First-principles data

## Ti₇Nb₃, film with its surfaces parallel to the (100) planes, film thickness ~13 Å, plane indexed on the ordered lattice, Mn replacing the outermost Ti atoms
DFT-PBEsol results
remark: doubtful
max. atomic spin moment ms: 0.396 Bohr magnetons

## Tl₂ReBr₆ in C2/m, isolated sheet, 2-layer
vdW-DF2 results
remark: not the ground state
max. atomic spin moment ms: 2.263 Bohr magnetons

## Ni₂Ge₃O₈ in C2/m, (100) surface plane, film thickness 9.4 Å
DFT-PBEsol results
max. atomic spin moment ms: 1.560 Bohr magnetons

## BaSrSi in F4̄3m, neutral Ba vacancy (VBa), 24-atom supercell
N12 results
max. atomic spin moment ms: 0.094 Bohr magnetons

## Cs₄RuO₄ in C2/m, (010) surface plane, film thickness 6.6 Å
DFT-PBEsol results
max. atomic spin moment ms: 0.931 Bohr magnetons

## NiMoF6 in R-3, neutral Mo-on-Ni antisite, 32-atom cell
DFT-r2SCAN results
remark: doubtful: the result may have an error that comes from the set-up or the analysis
max. atomic spin moment ms: 1.918 Bohr magnetons

## Ruddlesden–Popper bilayer strontium ruthenate in Ccce
HSE12s results
max. atomic spin moment ms: 1.363 Bohr magnetons

## molybdenum dioxide, film with its surfaces parallel to the (111) planes, film thickness ~8 Å
DFT-HSE06 results
max. atomic spin moment ms: 1.438 Bohr magnetons